At the DD-PBE0 on HSE06 geometries level, a Hf substitutional on Ga in ZB GaAs (charge 0, spin 1/2, about D2 symmetry, nucleus: As with 4 Ga at 2.44 to 2.46 Å, 6.23 Å from the atom with the most spin, mean of 4 alike) (remark: the isotropic part lacks core polarization) shows a ⁷⁵As isotropic hyperfine coupling constant a_iso of 15.1 MHz and an axial hyperfine interaction parameter b for ⁷⁵As (where A∥ = a + 2b) of 1.40 MHz.
At the HSE06 level, an As substitutional on Si next to a S substitutional on O in α-quartz SiO2 (charge 0, spin 1/2, about C1 symmetry, nucleus: As with 3 O at 1.75 to 1.79 Å and 1 S at 2.34 Å, part of the defect, 2.34 Å from the atom with the most spin) (remark: the isotropic part lacks core polarization; in a test radical the isotropic part was over 25% off the all-electron value) shows a ⁷⁵As isotropic hyperfine coupling constant a_iso of 3348 MHz and an axial hyperfine interaction parameter b for ⁷⁵As (where A∥ = a + 2b) of 65.2 MHz.
At the r²SCAN on HSE06 geometries level, As on Ge's site next to N on O's site in rutile GeO2 (P42/mnm) (charge +1, spin 1/2, about Cs symmetry, nucleus: As with 5 O at 1.81 to 1.86 Å and 1 N at 1.88 Å, part of the defect, 1.88 Å from the atom with the most spin) (remark: the isotropic part lacks core polarization; in a test radical the isotropic part was over 25% off the all-electron value) shows a ⁷⁵As isotropic hyperfine coupling constant a_iso of -85.7 MHz and an axial hyperfine interaction parameter b for ⁷⁵As (where A∥ = a + 2b) of -4.20 MHz.